{"formula": "α-cristobalite SiO2(101) with 4.9 single silanols per nm²", "case": "reaction O-SiH2(NMe2)* + H2O → O-SiH2(OH)* + HNMe2 (co-reactant's ligand exchange; following O-H* + SiH2(NMe2)2 → O-SiH2(NMe2)* + HNMe2; the grafted Si is bonded to one O of the surface), 1.63 nm² cell", "xc": "r2SCAN+rVV10", "zero-point energy correction to the activation barrier from the adsorbed state [eV]": 0.01, "zero-point energy of the transition state relative to that of the isolated reactants [eV]": 0.12, "zero-point correction to the adsorption energy of the unreacted molecule [eV]": 0.11, "zero-point contribution to the reaction energy, with reactants and products each at infinite separation [eV]": 0.09}